reaction Al(CH3CH(CH2)CH3)2(acac)* → Al(CH3CH(CH2)CH3)2* + acac* on Al/Cu-terminated η2-CuAl(001) (axes b < c < a), acac: acetylacetonate by RPBE//rev-vdW-DF2 (remark: this method puts whole depositions too far uphill) → reaction energy with each species adsorbed separately 0.41 eV